Simulation summary

Cu3AsTe4 [Pm] / r²SCAN / mean Te-site bond distance (CN = 4): 2.596 Å
Cs2SrTe2O8 [R-3m, #166], lattice fixed to that of Cs2SrSe2O8 / HSE (remark: doubtful: two programs disagree under PBEsol) / mean Te-site bond distance (CN = 4): 1.806 Å
Pb5Te2I6 [C2/m, #12] / r2SCAN+rVV10 / mean Te-site bond distance (CN = 4): 3.086 Å
BeCuGaTe3 (beryllium copper gallium telluride) [Cc, #9] / r²SCAN / mean Te-site bond distance (CN = 4): 2.559 Å